Computed values

At the HSE06 level, the (110) surface of Sc2HfPd3Ge3 in Amm2 (5.5 Å film) shows a theoretical band gap of 0.0 eV.
According to r2SCAN, a neutral arsenic vacancy (site 3 of 3) in Al₆PAs₅ in C2 (48-atom cell, from the pure elements) has a defect formation energy of 4.5 eV.
At the PBEsol level, Na₆TeSeH₂ in Fm-3m shows a hole mass (harmonic mean over directions) of 0.930 m_e, a shear modulus (Hill average) of 20.62 GPa, a Young's modulus (Hill average) of 49.36 GPa, a highest zone-centre vibration of the computed cell of 806.4 cm⁻¹, an energy of mixing from Na3TeH and Na3SeH in the Pm-3m structure of 6.828 meV/atom and a Poisson's ratio (Hill average) of 0.197.
According to PBEsol, MgSc₅Ni₆ in Immm has a density of states within about 0.4 eV of the Fermi level of 0.646 states/eV per atom.